DFT results

Compound; Symmetry; Case; Theory; Remark; Result; measured
Zr4AuN3; P6_3/mmc; neutral Au monovacancy, calculated in a cell of 48 atoms; DFT-LDA; -; near-Fermi-level density of states (DOS, window half-width ≈ 0.4 eV) 0.452 states/eV per atom; -
(110) TiNi4 surface; I4/m; d_slab = 4.0 Å; MEAM (force field); -; E_surf 2.34 J/m2; -
ordered CaPb2TeSe1.5S0.5; Pmmm; -; HSE06 hybrid DFT; -; "50th-percentile optical transition energy 3.801 eV; energy relative to the composition-weighted average of Ca2Pb4Te3Se3 and Ca2Pb4Se3S3 in their Pmmm forms 3.894 meV per atom"; -
AgInSe2; P3m1; Te substituting for Se (next to 3 Ag and 1 In), 1 in 18; GGA-PBEsol; -; near-Fermi-level density of states (DOS, window half-width ≈ 0.4 eV) 0.203 states/eV per atom; -
In4AlPAs4; Cm; neutral Al-on-In antisite (site 4 of 4), 30-atom cell; r2SCAN meta-GGA; -; "mean outward displacement of first-shell atoms from the defect site -0.146 Å; maximum displacement of a host atom from its unrelaxed position 0.149 Å"; -
Mn4RhCo3; I4/mmm; -; GGA-PBEsol; -; average volume per atom 11.7 Å³ per atom; -
Ca2AgGa6Sn; P-4m2; neutral Ga self-interstitial, calculated in a cell of 30 atoms; GGA-PBEsol; -; maximum displacement of a host atom from its unrelaxed position 1.270 Å; -
(100) VPt4Pd2 surface; C2/m; d_slab = 8.6 Å; GGA-PBEsol; -; vacuum work function 4.98 eV; -
diiron silicide (Fe2Si); P-3m1; -; PBEsol+DMFT; -; "maximum PM-phase persistent d-shell moment 2.320 Bohr magnetons; instantaneous d-shell moment (maximum over sites) 2.587 Bohr magnetons"; -
(11-20) RbCaCO3F surface; P-6m2; d_slab = 5.1 Å; HSE06 hybrid DFT; -; "average nearest-neighbor distance 1.798 Å; z_max − z_min of the slab's atomic positions 4.391 Å; separation of the closest pair of atoms 1.254 Å"; -
(010) CuCdAlS3 surface; Cm; d_slab = 7.6 Å; BEEF-vdW; -; conduction band minimum below the vacuum level 4.07 eV; -
SnSb3; R-3m; Si dopant on a Sb site, sublattice concentration 1/24; MACE-MPA-0 (machine-learned potential); doubtful; ΔE_sub 0.68 eV; -
(010) SrVO3 surface; P2_1/m; d_slab = 5.9 Å; r2SCAN+D3(BJ)-ATM; -; magnetic moment per atom 0.20 Bohr magnetons per atom; -
nickel monoaluminide (NiAl); I4_1/amd; neutral Al monovacancy, calculated in a cell of 36 atoms; SOGGA; -; near-Fermi-level density of states (DOS, window half-width ≈ 0.4 eV) 0.387 states/eV per atom; -
V3Mo; Cmcm; (001) surface, 8.6 Å film; r2SCAN meta-GGA; -; near-Fermi-level density of states (DOS, window half-width ≈ 0.2 eV) 1.142 states/eV per atom; -
Sr2PdAg3Sb4; P-4m2; -; HSE06 hybrid DFT; -; near-Fermi-level density of states (DOS, window half-width ≈ 0.4 eV) 0.320 states/eV per atom; -
Hf5ZrSe8; P1; -; r2SCAN meta-GGA; -; "near-Fermi-level density of states (DOS, window half-width ≈ 0.4 eV) 0.445 states/eV per atom; energy relative to the composition-weighted average of Zr3Se4 and Hf3Se4 in their C2/m forms -3.510 meV per atom"; -
Hf2Ir6B; Fm-3m; -; GGA-PBEsol; -; ΔHf -0.86 eV/atom; -
ordered Hf0.5Ti0.5O2; Pnc2; neutral Ti antisite on the Hf site, calculated in a cell of 24 atoms; HSE06 hybrid DFT; -; "calculated width of the largest electronic gap close to EF 4.463 eV; calculated occupied-unoccupied gap 4.463 eV"; Hf0.5Ti0.5O2 (orthorhombic, Pbcn): optical gap 3.42 eV (film, as deposited, indirect allowed transition, XPS Hf:Ti 0.48:0.52, optical absorption)
Zr4PtCu; P4/mmm; neutral Pt antisite on the Zr site (14-fold site), 24-atom supercell, elemental reference states; MS0; doubtful: it includes the strain energy of another functional's geometry; formation enthalpy -0.05 eV; -
(11-20) Pt2NiCu5 surface; R3m; d_slab = 5.3 Å; EAM (force field); -; E_surf 2.17 J/m2; -
(010) Ba2ThAg2Se5 surface; C2/m; d_slab = 4.3 Å; MS1; doubtful: it includes the strain energy of another functional's geometry; E_surf 0.44 J/m2; -
Pb3P2Se6; P-3; -; PET-OMAD-S (machine-learned potential); -; B0 34 GPa; -
BeP2; C2/c; Rh substituting for P (site 1 of 5), 1 in 16; HSE06 hybrid DFT; -; ΔE_sub 1.14 eV; -
Sr2Fe3O3Se2; Pbam; Sb substituting for Se, 1 in 8; r2SCAN+rVV10; doubtful: it includes the strain energy of another functional's geometry; ΔE_sub 2.23 eV; -
KHS; Pmc21; -; evGW0@r2SCAN; -; calculated band gap Eg 6.14 eV; -
ZrZnInAl; Pmmm; neutral In antisite on the Al site, 32-atom supercell, elemental reference states; HSE06 hybrid DFT; doubtful: it includes the strain energy of another functional's geometry; formation enthalpy 0.38 eV; -
BaPdCl4; Pbcn; -; mBJ; -; calculated occupied-unoccupied gap 1.776 eV; -
MgCo2V2O8; C2/m; Sn dopant on a vanadium site, sublattice concentration 1/4; PBEsol0; -; "calculated occupied-unoccupied gap 2.106 eV; total spin moment ms of the cell 13 Bohr magnetons; largest local magnetic moment (spin contribution) 2.934 Bohr magnetons"; -
NaYP2S6; P-1; neutral P antisite on the S site (site 5 of 6), 40-atom supercell, elemental reference states; MACE-MPA-0 (machine-learned potential); -; formation enthalpy 1.78 eV; -
CrNbCN; R3m; (11-20) surface, 6.1 Å film; GGA-PBEsol; -; "average nearest-neighbor distance 1.898 Å; z_max − z_min of the slab's atomic positions 4.662 Å; separation of the closest pair of atoms 1.780 Å"; -
(110) CrIrAl2 surface; Fm-3m; d_slab = 4.2 Å; BEEF-vdW; doubtful: it includes the strain energy of another functional's geometry; E_surf 1.88 J/m2; -